Calculated properties

When Cu1 La1 O3 in R-3c (ion: O, by: vacancy, directions: 1) is calculated with a search for hops corrected in HSE06 (with a learned potential, which alone relaxed some or all structures), the V_O hopping barrier E_mig for the easiest percolating pathway at the HSE06 level is 0.68 eV.
We ran a search for hops corrected in HSE06 (with a learned potential, which alone relaxed some or all structures) on orthorhombic perovskite calcium titanium trioxide (ion: O, by: vacancy, directions: 1) (remark: here with no correction for the supercell's size) and found that its V_O hopping barrier E_mig for the easiest percolating pathway at the HSE06 level is 0.38 eV.
When Co2 Nd2 O8 Sr1 Th1 in P4/mmm (ion: O, by: vacancy, directions: 1) is calculated with HSE06 (on a learned potential's structures, which DFT didn't relax again where its forces were small, with any size correction from that potential's own relaxations, and in HSE06's lattice), the V_O hopping barrier E_mig for the easiest percolating pathway at the HSE06 level is 0.32 eV.
When magnesium metaniobate in C2/c (ion: O, by: vacancy, directions: 1) is calculated with HSE06 (on a learned potential's structures, which DFT didn't relax again where its forces were small, with any size correction from that potential's own relaxations, and in HSE06's lattice) (remark: here with no correction for the supercell's size), the V_O hopping barrier E_mig for the easiest percolating pathway at the HSE06 level is 0.46 eV.
We ran a search for hops corrected in HSE06 (with a learned potential, which alone relaxed some or all structures) on cubic pyrochlore terbium digermanate (ion: O, by: vacancy, directions: 1) (remark: here with no correction for the supercell's size) and found that its V_O hopping barrier E_mig for the easiest percolating pathway at the HSE06 level is 0.49 eV.
When Co2 Mg7 O9 in Fm-3m (ion: O, by: vacancy, directions: 1) is calculated with a search for hops corrected in HSE06 (with a learned potential, which alone relaxed some or all structures) (remark: here with no correction for the supercell's size), the V_O hopping barrier E_mig for the easiest percolating pathway at the HSE06 level is 2.91 eV.
We ran a search for hops corrected in HSE06 (with a learned potential, which alone relaxed some or all structures) on ZnIn2TiO6 in Pmmn (ion: O, by: vacancy, directions: 1) (remark: here with no correction for the supercell's size) and found that its V_O hopping barrier E_mig for the easiest percolating pathway at the HSE06 level is 1.22 eV.
When Mn2 O6 Sn1 in P42/mnm is calculated with a search for hops corrected in HSE06 (with a learned potential, which alone relaxed some or all structures) (remark: here with no correction for the supercell's size), the V_O hopping barrier E_mig for the easiest percolating pathway at the HSE06 level is 1.56 eV.
We ran a search for hops corrected in HSE06 (with a learned potential, which alone relaxed some or all structures) on dibismuth tetroxide in C2/c (ion: O, by: vacancy, directions: 1) (remark: here with no correction for the supercell's size) and found that its V_O hopping barrier E_mig for the easiest percolating pathway at the HSE06 level is 0.48 eV.
When SrLaHfTaO7 in Imma (ion: O, by: vacancy, directions: 1) is calculated with a search for hops corrected in HSE06 (with a learned potential, which alone relaxed some or all structures) (remark: here with no correction for the supercell's size), the V_O hopping barrier E_mig for the easiest percolating pathway at the HSE06 level is 0.97 eV.
When Cu1 Mg4 O5 in C2/m (ion: O, by: vacancy, directions: 1) is calculated with a search for hops corrected in HSE06 (with a learned potential, which alone relaxed some or all structures), the V_O hopping barrier E_mig for the easiest percolating pathway at the HSE06 level is 2.44 eV.
When pyrochlore calcium pyrotantalate (ion: O, by: vacancy, directions: 1) is calculated with a search for hops corrected in HSE06 (with a learned potential, which alone relaxed some or all structures), the V_O hopping barrier E_mig for the easiest percolating pathway at the HSE06 level is 3.02 eV.
We ran a search for hops corrected in HSE06 (with a learned potential, which alone relaxed some or all structures) on double perovskite Ba2MgMoO6 (ion: O, by: vacancy, directions: 1) and found that its V_O hopping barrier E_mig for the easiest percolating pathway at the HSE06 level is 1.30 eV.
When Ac1 Mn1 Na1 O6 W1 in Pc (ion: O, by: vacancy, directions: 1) is calculated with a search for hops corrected in HSE06 (with a learned potential, which alone relaxed some or all structures) (remark: here with no correction for the supercell's size), the V_O hopping barrier E_mig for the easiest percolating pathway at the HSE06 level is 1.18 eV.
We ran a search for hops corrected in HSE06 (with a learned potential, which alone relaxed some or all structures) on La3NbO7 in Cmcm (remark: here with no correction for the supercell's size) and found that its V_O hopping barrier E_mig for the easiest percolating pathway at the HSE06 level is 0.84 eV.
We ran a search for hops corrected in HSE06 (with a learned potential, which alone relaxed some or all structures) on Mg1 O2 V1 in R-3m (ion: O, by: vacancy, directions: 1) and found that its V_O hopping barrier E_mig for the easiest percolating pathway at the HSE06 level is 3.11 eV.